Simulation summary

- Bi2Pd [Pa-3], Sn substituting for Bi, 1 in 16: PET-OMat-S (machine-learned potential) substitution energy -0.10 eV
- Ag1 Cu3 Sb4 Sr2 [P-4m2], neutral point defect Cu_{Sb} (site 3 of 3), 40-atom supercell: HSE03 density of states within about 0.4 eV of the Fermi level 0.246 states/eV per atom